When c-BN (-1% uniaxial deformation along [001]) is calculated with MGGAC, the calculated Eg is 5.23 eV. Experiment gives unstrained BN (cubic, F-43m) a band gap of 6.17 eV (single crystal, indirect, derived from free exciton emission, cathodoluminescence).

When Hf3 Pt1 Se8 [P-3m1] (ε_biax = +0.8% in the (0001) plane) is calculated with rVV10, the calculated Eg (direct) is 0.929 eV.